At the r2SCAN+rVV10 level, C2H2O4 [P21/c, #14] shows a mean atoms-in-molecules (AIM) charge on C of 1.77 e, a mean atoms-in-molecules (AIM) charge on H of 0.66 e and a mean atoms-in-molecules (AIM) charge on O of -1.22 e.
At the r2SCAN+rVV10 level, Rb3NaCe2S6 [C2/m, #12] shows a mean atoms-in-molecules (AIM) charge on Rb of 0.80 e, a mean atoms-in-molecules (AIM) charge on Na of 0.87 e, a mean atoms-in-molecules (AIM) charge on Ce of 1.98 e and a mean atoms-in-molecules (AIM) charge on S of -1.20 e.